Computed values

Compound; Space group; Method; Remark; Theoretical dE_g/d ln V [eV]; Pressure coefficient of the energy gap (dE_g/dp) [meV per GPa]; Theoretical direct-gap volume deformation potential aV [eV]
W5Cs3S10F3; P-1, no. 2; r2SCAN+rVV10; -; 0.57; -26.8; 1.40
AlCoPr2O6; R-3, no. 148; r2SCAN; 4f levels left out; -2.36; 11.4; -2.36
SiC2F5; P-1, no. 2; r2SCAN+rVV10; -; 0.51; -33.7; 0.58
Cs2AlF5; P4/mmm; r2SCAN; -; -3.21; 119.3; -3.91